First-principles data

LDA run on TaCl₄ in C2/m, niobium incorporated on the tantalum sublattice (Nb(Ta)), site fraction 1/12 (remark: doubtful: it includes the strain energy of another functional's geometry) finished: ΔE_sub = -0.05 eV
r²SCAN run on Ta2NbVN4 in P-6m2, B substituting for N (next to 3 Ta and 3 V), 1 in 16 finished: ΔE_sub = 3.07 eV
r2SCAN+rVV10 run on SrRh2P2 in P3221, Fe substituting for Rh (site 2 of 2), 1 in 12 finished: ΔE_sub = 1.30 eV
OFR2 run on CaB₂H₈ in P4₂/m, strontium incorporated on the calcium sublattice (Sr(Ca)), site fraction 1/4 finished: ΔE_sub = -0.31 eV
r2SCAN+rVV10 run on AuZnGe in F-43m, Hg substituting for Au, 1 in 8 (remark: doubtful: it includes the strain energy of another functional's geometry) finished: ΔE_sub = 0.90 eV
PET-MAD-S 1.6 (machine-learned potential) run on ScSi₂ in C2/c, lutetium incorporated on the scandium sublattice (Lu(Sc)), site fraction 1/16 finished: ΔE_sub = 0.04 eV
HSE run on Zr5Al3N in P63/mcm, P substituting for N, 1 in 4 (remark: doubtful: it includes the strain energy of another functional's geometry) finished: ΔE_sub = 0.89 eV
SevenNet-l3i5 (machine-learned potential) run on URuSb in P6̄2m, platinum incorporated on the ruthenium sublattice (Pt(Ru)) (next to 3 Sb and 6 U), site fraction 1/9 finished: ΔE_sub = -0.99 eV
r2SCAN+rVV10 run on SrSnO₃ in Imma, iron incorporated on the tin sublattice (Fe(Sn)), site fraction 1/6 (remark: doubtful: it includes the strain energy of another functional's geometry) finished: ΔE_sub = 1.99 eV
SG4 run on BaAuCu in P6̄m2, silver incorporated on the gold sublattice (Ag(Au)), site fraction 1/8 (remark: doubtful: it includes the strain energy of another functional's geometry) finished: ΔE_sub = 0.85 eV
r²SCAN run on perovskite KNiF3 in Pm-3m, Al substituting for Ni, 1 in 6 finished: ΔE_sub = -3.69 eV
r2SCAN+D3(BJ) run on TiMo₃S₅Se₃ in P3m1, tellurium incorporated on the selenium sublattice (Te(Se)) (site 3 of 3), site fraction 1/9 finished: ΔE_sub = 0.81 eV
PET-MAD-S 1.6 (machine-learned potential) run on Ru₂AlSi in P4/mmm, iridium incorporated on the ruthenium sublattice (Ir(Ru)), site fraction 1/16 finished: ΔE_sub = -0.45 eV
r2SCAN+SOC run on In6GaP4As3 in Cm, Sn substituting for As (next to 4 In), 1 in 9 (remark: doubtful: it includes the strain energy of another functional's geometry) finished: ΔE_sub = 1.76 eV
HSE06+D3(BJ) run on ZrSn2S3Se3 in P3m1, P substituting for S (site 3 of 3), 1 in 12 (remark: doubtful: it includes the strain energy of another functional's geometry) finished: ΔE_sub = 2.28 eV
SevenNet-l3i5 (machine-learned potential) run on Mg₂CdZnO₄ in P3m1, phosphorus incorporated on the oxygen sublattice (P(O)) (next to 1 Cd and 3 Zn), site fraction 1/16 finished: ΔE_sub = 3.43 eV